Calculated properties

When C2H5(ads) on F-precovered Ir(111) with an F areal density of 11.6 × 10^14 cm⁻² (1.03 nm² cell) is calculated with r2SCAN+rVV10//rev-vdW-DF2 (remark: the same calculation in rev-vdW-DF2 missed its lab check on clean surfaces), the E_f (vs. CH4(g), H2(g)) is 0.02 eV and the E_ads − E_ads(clean surface), positive if weaker is -0.75 eV.

When the post-reaction complex of the ligand exchange HfI4 + In(CH3)3 → Hf(CH3)I3 + In(CH3)2I in the gas phase (singlet) is calculated with r2SCAN-D4//ωB97X-D3(BJ) (remark: not checked against measurements), the ΔH_298 with respect to the isolated reactants is -73.0 kJ mol⁻¹.

When the dication [Ba(H2O)9]²⁺ in water (tricapped trigonal prismatic, singlet) is calculated with B3LYP-D4/C-PCM with 12 explicit outer waters, the mean Ba–O(water) bond distance is 2.896 Å, the average number of H-bonds donated to outer-shell waters is 16 and the average hydrogen-bond number ⟨N_HB⟩ (donor: outer waters, acceptor: solute) is 6.5.

When Mn migration by the vacancy mechanism in OsAl (space group Pm-3m) (on Os's site, paired with a vacancy of Os, rich limits set by the pure elements or spontaneous vacancies, ignoring other compounds) is calculated with PBEsol on r2SCAN geometries (remark: the same calculation in r2SCAN missed its lab check; an upper bound; diffusion in real samples may be far faster), the diffusion activation energy at the equilibrium vacancy concentration under Os-rich conditions is 4.33 eV and the diffusion activation energy at the equilibrium vacancy concentration under Al-rich conditions is 3.63 eV.

When the reaction O-H* + AlMe2(OiPr) → O-AlMe(OiPr)* + CH4 (first ligand exchange) on monoclinic ZrO2(-111) with a hydroxylated surface: terminal OH 2.3 nm⁻², bridging OH 2.3 nm⁻², H2O 2.3 nm⁻² (1.33 nm² cell) is calculated with rev-vdW-DF2//r2SCAN+rVV10 (remark: r2SCAN+rVV10 missed its lab check on barriers), the TS energy vs. separated reactants is -1.50 eV and the reverse activation energy from the adsorbed products is 2.30 eV.

We ran r2SCAN ΔSCF on HSE06 geometries on a Si atom (bonded to 1 H at 1.48 Å, 2 Si at 2.33 Å and 1 Ge at 2.38 Å; bonded to the added H; 1.6 Å into the Si0.75Ge0.25 from the Si0.75Ge0.25/SiO2 interface at the channel's upper face) at a Si vacancy with added 3 H (charge +1; 2.9 Å into the Si0.75Ge0.25 from the Si0.75Ge0.25/SiO2 interface at the channel's upper face) in a stack of HfO2/SiO2 gate stack on Si0.75Ge0.25(001) biaxially strained to Si (remark: atoms' shifts narrowly missed their lab check; one small model of the interface; the alloy is an ordered stand-in; the frozen core made Si's shifts 12% too large in test molecules) and found that its ΔBE(Si 2p) vs. the interior average of defect-free Si0.75Ge0.25 is -0.02 eV.

When Si-site Ca in 4H-carborundum (4H polytype, charge -1, spin 1/2, on the quasi-cubic site of Si, about Cs symmetry, nucleus: C with 4 Si at 1.87 to 1.90 Å, 2.73 Å from the atom with the most spin, mean of 2 alike) is calculated with PBEsol on HSE06 geometries, the ¹³C Fermi contact term a is 9.79 MHz, the axial component b of the carbon-13 hyperfine tensor (A∥ = a + 2b) is 6.12 MHz and the Voronoi spin population of the atom is 0.055 electrons.

When the GeH2(OH)-TeGeH3 + Br2 reaction in water (Ge–Te bond oxidation, cluster model of GeTe) (3 further explicit waters, etchant at 1 mol/L, multistep oxidation) is calculated with B3LYP-D4/C-PCM (remark: this method missed its lab check), the Gibbs energy change at 25 °C on going from the structure at the foot of the ωB97M-V barrier to the one at its top is 31.9 kJ mol⁻¹.

We ran PBEsol on palladium as a solute on the (111) face of Cu (copper) (space group Fm-3m, cubic) (unreconstructed, with the B step (close-packed, with a triangular microfacet), on the vicinal (332) surface with terraces 11.7 Å wide, one Pd per 7.6 Å of step, with Pd as an adatom on the terrace, in an fcc hollow) and found that its height h above the ideal (unrelaxed) terrace is 1.84 Å and its d_min(Pd-Cu) is 2.42 Å.

When an O atom (bonded to 2 In, 1 Ga and 1 Zn at 1.90 to 2.27 Å) in amorphous In-Ga-Zn oxide (In:Ga:Zn = 3:2:1) (defect-free, quenched sample 3) is calculated with LAK on r2SCAN geometries (remark: such values missed their lab check; a learned potential made the glass; the sign means little, as η is near 1), the ¹⁷O quadrupolar coupling constant C_Q is 3.44 MHz.

We ran RPBE//rev-vdW-DF2 on the reaction 1/2 [RhCl(CO)2]2(g) + 1/4 Si2H6(g) → Rh(s) + 1/2 SiCl2(g) + 2 CO(g) + 3/4 H2(g) (remark: this method missed its lab check, putting depositions too far uphill) and found that its Gibbs free energy of reaction at 200 °C and 1 bar partial pressure of each gas is -0.16 eV.

We ran HSE06 on r2SCAN geometries on an O atom (bonded to 3 Ga; 3.28 Å from the defect) at interstitial H (charge -1; as a hydroxyl; nearest metals Ga at 2.2 Å, Ga at 2.3 Å, In at 2.7 Å, Ga at 3.3 Å and Ga at 3.6 Å) in a-In-Ga-O (cation ratio In:Ga = 1:5) (remark: such values missed their lab check; a learned potential made the glass; the structure isn't a minimum in HSE06; it may ionize in a larger cell; metals trap two of the electrons, and in HSE06 such forms are almost never as stable as charge +1) and found that its ¹⁷O quadrupolar coupling constant C_Q is 5.89 MHz.

When ZnSe (space group F-43m) doped with 6.9×10²⁰ cm⁻³ P occupying 3.12% of the Se sublattice (periodic array of neutral dopants, at the undoped r2SCAN lattice, no spin-orbit coupling) is calculated with LAK on r2SCAN geometries (remark: the same calculation in HSE06 missed its lab check), the Burstein–Moss shift ΔE_BM (undoped host, rigid bands, same hole concentration) is 0.270 eV, the hole optical mass from rigid-band filling of the pure host to the same carrier concentration is 0.718 m_0 and the ħω_p (unscreened, undoped host in the RBA, equal hole density) is 1.15 eV.

We ran G0W0@ωB97X-D3(BJ)//ωB97X-D3(BJ) on gaseous ScCp2H (name: bis(cyclopentadienyl)hydridoscandium) (remark: not checked against measurements) and found that its binding energy of the occupied level numbered 7 from the HOMO, degenerate sets counted once is 13.2 eV, its binding energy of the occupied level numbered 8 from the HOMO, degenerate sets counted once is 13.6 eV, its binding energy of the occupied level numbered 9 from the HOMO, degenerate sets counted once is 13.8 eV, its binding energy of the occupied level numbered 10 from the HOMO, degenerate sets counted once is 17.5 eV, its binding energy of the occupied level numbered 11 from the HOMO, degenerate sets counted once is 18.0 eV and its binding energy of the occupied level numbered 12 from the HOMO, degenerate sets counted once is 22.5 eV.

We ran LAK on r2SCAN geometries on an O atom (of a hydroxyl; neighbours Ga at 1.90 Å (which has 4 O), In at 2.25 Å (6 O), Zn at 2.25 Å (5 O); H at 0.970 Å; 0.97 Å from the defect) at an O vacancy holding two H (charge +2; as one H on metal and a hydroxyl; the missing O was bonded to 1 In, 2 Ga and 1 Zn; nearest metals Ga at 1.8 Å, Ga at 2.3 Å, In at 2.4 Å, Zn at 2.8 Å and Ga at 3.4 Å) in non-crystalline In–Ga–Zn oxide with [In]:[Ga]:[Zn] = 2:3:1 (remark: such values missed their lab check; a learned potential made the glass) and found that its ¹⁷O quadrupolar coupling constant C_Q is -6.61 MHz and its electric-field-gradient (EFG) asymmetry η is 0.23.

When the reaction Zr-O + H2 → Zr-H + H-O of one molecule with one Zr-O bond in amorphous Zr2Al2O7 (at one 2 Å bond picked for a low product, with the attacked Zr bonded to 6 O, and the leaving O to 3 Zr at angles of 103° and 126° to the bond) is calculated with PBE0-D3(BJ) on r2SCAN+rVV10 geometries (remark: a learned potential made the glass; the attacked bond doesn't fully break), the calculated E_g(Γ) at the transition state is 6.08 eV and the calculated HOMO–LUMO gap of the product cell at Γ is 5.90 eV.